First-principles data

| compound | symmetry | theory | remark | result | experimental value |
|---|---|---|---|---|---|
| RbKNaSb (rubidium potassium sodium antimonide) | P63mc, No. 186 | r²SCAN | - | polycrystalline shear modulus in the Voigt-Reuss-Hill approximation 9.20 GPa; E_VRH 22.84 GPa; elastic constant C11 30.86 GPa; elastic constant C12 9.47 GPa; elastic constant C13 7.23 GPa | - |
| Mg3SSe2 | Immm, No. 71 | LDA | doubtful: it includes the strain energy of another functional's geometry | formation energy per atom -1.38 eV per atom | - |
| W2C (tungsten carbide) | P-31m, No. 162 | PBEsol | - | D(E) averaged from about 0.2 eV below to about 0.2 eV above E_F 0.555 states/eV per atom | - |
| LiAu2 | Fd-3m | SevenNet-0 (machine-learned potential) | - | formation energy per atom -0.34 eV per atom | - |
| Fe7Si2O12 | C2/c, No. 15 | HSE06 | - | largest on-site spin moment 4.013 Bohr magnetons | - |
| HfTiO4 | I-4m2 | evGW@r2SCAN | - | calculated band gap 5.02 eV | HfTiO4 (orthorhombic, Pbcn): optical gap 3.42 eV (film, as deposited, indirect allowed transition, XPS Hf:Ti 0.48:0.52, optical absorption) |
| HgSbAs | P3m1, No. 156 | HSE06 | doubtful: it relaxed to a cell whose proportions differ from the given one's by over 8% | formation energy per atom 0.05 eV per atom | - |
| LaZrN2 (lanthanum zirconium nitride) | R-3m, No. 166 | PBEsol | without LO-TO splitting | highest Γ-point phonon frequency 536 1/cm | - |